Within r2SCAN+U, monoclinic Mn2Cu3Sr3O4S3 (P2) is found to have a mean atomic volume of 15.8 Å³/atom.

Within r²SCAN, cubic Pb26RbSe26F (Fm-3m) is found to have a density of 7.89 g/cm^3, an E_hull (compound itself excluded from the hull) of 19 meV/atom and a cohesive energy E_c of 3.34 eV/atom.

trigonal K2W4O13 (dipotassium tetratungstate) (P-3) was studied in r2SCAN+rVV10, where its bulk modulus B equals 98 GPa.

Within r²SCAN, hexagonal IrSm2B3 (P6/mmm) is found to have a bulk modulus B of 149 GPa.